Simulation summary

[r2SCAN] yttrium cobalt boride (Y₂Co₁₄B) (P4₂/mnm): shear modulus of elasticity = 66 GPa, Young's modulus = 172 GPa
[r2SCAN] manganese nickel silicide (Mn₃Ni₂Si) (Fd3̄m): shear modulus of elasticity = 90 GPa, Young's modulus = 221 GPa
[r2SCAN] hafnium nickel boride (HfNiB) (Pnma): shear modulus of elasticity = 125 GPa, Young's modulus = 313 GPa
[r2SCAN] intermetallic Ir₂Ga (Pm): shear modulus of elasticity = 118 GPa, Young's modulus = 310 GPa